Calculations on an O atom (neighbours Zn at 1.97 Å (which has 4 O), In at 2.13 Å (4 O), Zn at 2.23 Å (5 O), In at 2.23 Å (4 O); 2.23 Å from the defect) at an O vacancy (charge +1; the missing O was bonded to 3 In; nearest metals In at 2.0 Å, In at 2.0 Å, In at 2.2 Å, Zn at 3.2 Å and Zn at 3.2 Å) in a-InZnO (In:Zn = 1:5) with LAK on r2SCAN geometries (remark: a learned potential made the glass; it may ionize in a larger cell; this form is never the stable one in HSE06) yield a net s spin on the atom (in its PAW sphere) of 0.007 electrons and a net p spin on the atom (in its PAW sphere) of 0.062 electrons.
With ωB97X-D3(BJ), we obtain for an intermediate of the gas-phase insertion MoOCl3 + SiCl2 → MoO(SiCl3)Cl2 (doublet, with both the old and the new bonds) a Mo-Cl distance (bond that the reaction breaks) of 2.57 Å, a Mo-Cl Mayer bond order (bond that the reaction breaks) of 0.48, a Mo-Si distance (bond that the reaction forms) of 2.45 Å, a Mo-Si Mayer bond order (bond that the reaction forms) of 0.91, a Si-Cl distance (bond that the reaction forms) of 2.15 Å and a Si-Cl Mayer bond order (bond that the reaction forms) of 0.87.
Calculations on the reaction SiH3CH3(g) → SiH2CH3* + H* (dissociative adsorption) at the two atoms of one dimer (bare Ge and bare Ge) on clean Ge(001)-(2×1) under +1.5% biaxial strain (2.64 nm² surface cell) with HSE06-D3(BJ)//r2SCAN+rVV10 (remark: not checked against measurements) yield an adsorption energy before reaction (negative if bound) of -0.64 eV and a reaction energy (from the separated reactants to the product) of -1.68 eV.
With r2SCAN+rVV10, we obtain for the etch step Cl(g) → Cl (on the site's own Si), with none of the surface's bonds parted (the first reaction of Cl• near the Si-Si back bond of (*Si)3SiCl) on mono-H-terminated Si(111), one H per top-layer Si (1.15 nm² surface cell) (remark: its electronic state is in doubt; the etchant has already bound at the start; the saddle may be that of another motion) a Si-Cl distance at the transition state (a bond that the reaction forms) of 2.58 Å and a lower bound on the transition state's imaginary frequency of 149 cm-1.
Calculations on the gas-phase dissociative ionization e⁻ + RhMe3 → RhMe2 + CH3⁺ + 2 e⁻ with PBE0-D3(BJ)//ωB97X-D3(BJ) (remark: not checked against measurements) yield a thermochemical threshold energy at 0 K of 12.37 eV.
With transition-state theory on ωB97M(2)//PBE0-D3(BJ), we obtain for the gas-phase reaction Ta(NEt2)5 + H2S → Ta(NEt2)4(SH) + HNEt2 (remark: not checked against measurements; the barrier from the reactants' complex may be much higher) a log10 of the rate per molecule in s⁻¹ under 100 Pa of the co-reactant (200 °C) of -2.7, a log10 of the rate per molecule in s⁻¹ under 100 Pa of the co-reactant (300 °C) of -2.0 and a log10 of the rate per molecule in s⁻¹ under 100 Pa of the co-reactant (400 °C) of -1.5.
With scalar-relativistic r2SCAN, we obtain for a two-atom system of uncharged Cl and K in free space (lowest-energy state found, with respect to the isolated atoms) (remark: not checked against measurements) an interaction energy (0.45 Å apart) of 1018.5 eV, an interaction energy (0.5 Å apart) of 769.2 eV, an interaction energy (0.6 Å apart) of 472.1 eV, an interaction energy (0.7 Å apart) of 311.7 eV, an interaction energy (0.8 Å apart) of 207.0 eV and an interaction energy (0.9 Å apart) of 134.3 eV.
Calculations on an isolated pair of neutral S and Lu atoms (lowest electronic state found, head-on collision, by centre-of-mass energy) with scalar-relativistic LDA (remark: not checked against measurements) yield a distance of closest approach (at 1000 eV) of 0.572 Å and a distance of closest approach (at 3000 eV) of 0.4042 Å.
With PBEsol on r2SCAN+rVV10 geometries, we obtain for anatase (TiO2)_8 containing 2 substitutional Zr at Ti positions (single SQS, zero stress, space group P-1, ideal anatase axes with a ≤ b) (remark: this method missed its lab check) an optical permittivity along a of 6.23, an optical permittivity along b of 6.16 and an optical permittivity along c of 5.64.
Calculations on a Hf atom (in C11H24HfN3; bonded to 3 N and 5 C, and to O of the surface) of reacted HfCp(NMe2)3 (turned into C11H24HfN3 (with H from the slab, on O)) on hydroxylated monoclinic ZrO2(-111) surface (4.5 bridging OH/nm²) (adsorbed at a surface density of 0.75 × 10¹⁴ per cm²) with r2SCAN+rVV10 (remark: other products may be lower) yield a shortest bond length Hf-N of 2.04 Å, a longest bond length Hf-N of 2.42 Å, a shortest bond length Hf-C of 2.48 Å, a longest bond length Hf-C of 2.55 Å, a bond length Hf-O (to the surface) of 2.10 Å and a height above the adsorbate-free surface's top heavy atom of 2.8 Å.
Calculations on the reaction cyclo[CH2CH2CH2CH2CH2CH2]* → cyclo[CH2CH2CH2CH2CH2CH]* + H* on Si-terminated tetragonal WSi2(112) with r2SCAN+rVV10//rev-vdW-DF2 (remark: not checked against measurements) yield a reaction energy (each species adsorbed separately) of -1.01 eV.
Calculations on the reaction Si-O + HCl → Si-Cl + H-O of one molecule with one Si-O bond in Si32C16O48H32 model of organosilicate glass (SiCOH) in which one bridge in four is CH2 (post-reaction configuration for one bond chosen for a low-lying saddle point, originally 1.63 Å long, with target Si attached to 3 O and 1 C and departing O to 2 Si at 130° relative to the bond) with r2SCAN+rVV10 (remark: the glass is a bond-switching model; the attacked bond doesn't fully break) yield a Bader charge of the attacked Si of 3.07 e, a Bader charge of the leaving O of -1.53 e, a Bader charge of the molecule's Cl of -0.76 e and a Bader charge of the transferred H of 0.67 e.
Calculations on an O atom (of a hydroxyl; neighbours Ga at 1.95 Å (which has 3 O), In at 2.15 Å (6 O); H at 0.988 Å; 0.99 Å from the defect) at interstitial H (charge -1; as a hydroxyl; nearest metals Ga at 2.4 Å, In at 2.7 Å, In at 2.8 Å, Ga at 3.1 Å and Zn at 3.4 Å) in amorphous 1:3:2 indium-gallium-zinc oxide with LAK ΔSCF on r2SCAN geometries (remark: a learned potential made the glass; metals trap two of the electrons, and in HSE06 such forms are almost never as stable as charge +1; without the cell's charged background, about 0.2 eV higher per unit of positive charge) yield a core-level O 1s binding-energy shift (relative to its element's mean in the defect-free film) of 0.81 eV.
Calculations on the N self-interstitial next to a P-on-N substitution (N_i–P_N) in α-gallium nitride (charge +1, atom: N with 1 P at 1.74 Å and 3 Ga at 1.97 to 2.05 Å, 1.7 Å from the defect) with r²SCAN yield a Bader charge of N (ground state) of -1.77 e and a change in the Bader charge of N (from the perfect crystal) of -0.16 e.
With PBEsol on rescaled r2SCAN geometries, we obtain for a free-standing [100] nanowire (d = 1.27 nm) of aluminum in Fm-3m, No. 225 (32 atoms in one repeat length) (remark: this method missed its lab check on elements' work functions) a work function of 4.25 eV.
With r²SCAN, we obtain for a Zn atom (bonded to 4 O at 1.85 to 2.09 Å) in InGaZnO4 quenched into the amorphous state at 270 K ps⁻¹ (quenched structure 2, no defects) (remark: such values missed their lab check; a learned potential made the glass) a quadrupole coupling C_Q of ⁶⁷Zn of -38.1 MHz and a field-gradient asymmetry η of 0.24.
With transition-state theory with Eckart tunneling on ωB97M-V//ωB97X-D3(BJ), we obtain for the gas-phase oxidative addition CoCp(CO) + H2O → CoHCp(OH)(CO) (remark: this method missed its lab check on rates; needs a change of spin, so may be far slower; may be far slower at low pressure) a log10 of the rate constant in cm³ molecule⁻¹ s⁻¹ (100 °C, singlet path, high-pressure limit) of -30.0, a log10 of the rate constant in cm³ molecule⁻¹ s⁻¹ (200 °C, singlet path, high-pressure limit) of -26.7, a log10 of the rate constant in cm³ molecule⁻¹ s⁻¹ (300 °C, singlet path, high-pressure limit) of -24.5 and a log10 of the rate constant in cm³ molecule⁻¹ s⁻¹ (400 °C, singlet path, high-pressure limit) of -22.9.
Calculations on the reaction CHCHCHC(CH)CHC* → CCHCHC(CH)CHC* + H* on Rh(111) with harmonic transition-state theory on r2SCAN+rVV10//rev-vdW-DF2 (remark: the same calculation in rev-vdW-DF2 missed its lab check on barriers; the slab's lower magnetic state isn't used) yield a log10 of the forward rate constant in s⁻¹ (200 °C) of 10.0, a log10 of the forward rate constant in s⁻¹ (300 °C) of 10.6, a log10 of the forward rate constant in s⁻¹ (400 °C) of 11.0 and a log10 of the backward rate constant in s⁻¹ (300 °C, per site at unit coverages) of 7.8.
Calculations on Ir_4 on the α-cristobalite SiO2(101) surface, surface F concentration 4.9 nm⁻² (lowest-energy isomer identified, without surface reaction) with HSE06+D3(BJ)//r2SCAN+rVV10 (remark: the same calculation in r2SCAN+rVV10 missed its lab check; rests on an intact structure that is metastable against reacting with the surface) yield a binding energy per atom against free atoms (positive if bound) of 3.12 eV and an energy to split into adsorbed clusters of 2 and 2 atoms of 3.97 eV.
Calculations on an O atom (bonded to 3 In and 1 Zn; 2.80 Å from the defect) at interstitial H (charge -1; as a hydroxyl; nearest metals In at 2.5 Å, In at 2.6 Å, In at 2.6 Å, In at 2.7 Å and Zn at 3.4 Å) in amorphous 5:1:3 indium-gallium-zinc oxide with HSE06 on r2SCAN geometries (remark: such values missed their lab check; a learned potential made the glass; it may ionize in a larger cell; metals trap two of the electrons, and in HSE06 such forms are almost never as stable as charge +1; includes a lasting rearrangement of the glass) yield a quadrupole coupling C_Q of ¹⁷O of -2.54 MHz.
Calculations on single Mo atom on freestanding pristine monolayer 1H-MoSe2 (transition-state structure for through-plane migration across the sheet) with r2SCAN+rVV10 yield a distance from the sheet's mid-plane of 2.29 Å, a Bader charge of Mo of 0.72 e, a Hirshfeld moment of Mo of 1.46 μB, a net spin moment of 2 μB, a shortest Mo-Se distance of 2.38 Å and a shortest Mo-Mo distance of 2.44 Å.
Calculations on an adlayer of NiCp on Ni/Si-terminated NiSi(111) (surface cell area 1.54 nm²) with r2SCAN+rVV10//rev-vdW-DF2 (remark: not checked against measurements) yield a mean formation energy per adsorbate (0.6 per nm², against Ni(s), CH4(g) and H2(g)) of 4.59 eV, a mean formation energy per adsorbate (1.3 per nm², against Ni(s), CH4(g) and H2(g)) of 4.63 eV, a mean formation energy per adsorbate (1.9 per nm², against Ni(s), CH4(g) and H2(g)) of 4.66 eV, a mean formation energy per adsorbate (2.6 per nm², against Ni(s), CH4(g) and H2(g)) of 4.69 eV, a mean formation energy per adsorbate (3.2 per nm², against Ni(s), CH4(g) and H2(g)) of 4.99 eV and a mean formation energy per adsorbate (3.9 per nm², against Ni(s), CH4(g) and H2(g)) of 5.24 eV.
Calculations on a Ge dangling bond backed by two Si and one Ge near the interface of SiO2 on relaxed Si0.5Ge0.5(001) (0.9 Å into the Si0.5Ge0.5 from interface 1, total charge +1, reaction: Ge-H + H on an anion → bare Ge + H2) with r2SCAN + transition-state theory with a kT/h prefactor (remark: one path at one site in one model; the same calculation in HSE06 missed its lab check) yield a log10 of the zero-point-corrected reverse rate per second (at 125 °C) of 6.3 and a log10 of the zero-point-corrected reverse rate per second (at 400 °C) of 9.2.
Calculations on monoclinic (P21/c) HfO2 with Mg on 3.12% of the cation sites and compensating vacancies on 1.56% of the O sites (clamped to the polar phase's (001) plane at +1% biaxial strain, in its own lowest orientation, one quasi-random Hf31MgO63 cell) with HSE06 on r2SCAN+rVV10 geometries (remark: not checked against measurements) yield a computed band gap (counting any defect levels) of 5.63 eV.
Calculations on the gas-phase dissociation C6F14⁻ (much stretched) → CF3CF2CF2CF2CF2CF2⁻ + F (parent molecule: perfluorohexane) with ωB97M-V//ωB97X-D3(BJ) (remark: not checked against measurements) yield a dissociation energy at 0 K of 3.24 eV.
Calculations on a Zn atom (bonded to 4 O; to 3 O without the defect; 2.75 Å from the defect) at an O vacancy (charge +2; the missing O was bonded to 4 Zn; nearest metals Zn at 1.9 Å, Zn at 2.4 Å, Zn at 2.7 Å, Zn at 2.8 Å and Ga at 3.1 Å) in a-GaZnO (Ga:Zn = 1:5) with r²SCAN (remark: such values missed their lab check; a learned potential made the glass; includes a lasting rearrangement of the glass) yield a quadrupole coupling C_Q of ⁶⁷Zn of 35.2 MHz and a field-gradient asymmetry η of 0.60.
Calculations on the transition state of the gas-phase insertion SiF4 + SiH2 → SiH2FSiF3 (singlet path) with ωB97X-D3(BJ) yield a Si-F distance (breaking bond) of 1.67 Å, a Si-F Mayer bond order (breaking bond) of 0.86, a Si-Si distance (forming bond) of 2.58 Å, a Si-Si Mayer bond order (forming bond) of 0.51, a Si-F distance (forming bond) of 2.14 Å and a Si-F Mayer bond order (forming bond) of 0.28.
Calculations on the loss of H⁺ from [TeOF4(OH)]⁻ to give [TeO2F4]²⁻ in aqueous solution with DLPNO-CCSD(T)/CBS//B3LYP-D4 plus ωB97M-V/SMD solvation with no outer waters and a literature proton hydration energy (remark: the same calculation in ωB97M-V/SMD missed its lab check; the method's mean absolute error on like measurements is 4.4 log units) yield a pKa at 25 °C of 8.7.
With r2SCAN+rVV10, we obtain for the etch step (*N)2(*NH)SiCl + HCl(g) → (*N)2SiCl2···*NH2 (HCl adding across the Si-N back bond (to *NH)) on β-Si3N4(0001) with 6.0 Cl and 6.0 NH per nm² (1.50 nm² cell) (remark: charges from the smooth valence density) a total Bader charge of the atoms that came from the gas (at the transition state) of -0.18 e and a total Bader charge of the atoms that came from the gas (with the products adsorbed) of -0.24 e.
Calculations on the Si-O bond-breaking reaction of the SiON model cluster SiF3-OSi(NH2)3 by acid hydrolysis with H3O⁺ as the aqueous etchant (with 3 extra explicit water molecules and 1 M etchant, via an associative route) with ωB97M-V/C-PCM//B3LYP-D4 (remark: this method missed its lab check; no saddle was found, so a constrained structure stands in for it) yield a Gibbs energy of the first transition state relative to the separated reactants (Si-O forms, 25 °C) of 0.8 kJ/mol.
With PBEsol, we obtain for H_i at the pure edge dislocation, b = (1/2)⟨110⟩, in iridium in Fm-3m, No. 225 (1/2⟨110⟩(111) slip system, dislocation line along ⟨112⟩, one defect every 9.4 Å along the dislocation) a distance from H to its nearest atom (in the bulk) of 1.95 Å and a Löwdin charge of H (in the bulk) of -0.09 e.
With RPBE ΔSCF on r2SCAN+rVV10 geometries, we obtain for a C atom (bonded to H, 2 C and Ru; one of 3 alike) of intact adsorbed (2,4-dimethylpentadienyl)(ethylcyclopentadienyl)ruthenium on bare W(110) (coverage 0.88 per nm²) (remark: its lab check passed, but had no case like this; partly dissociated, with a bond stretched by over 18%) a core-level C 1s binding energy (from the Fermi level, calibrated to one measured line) of 284.65 eV.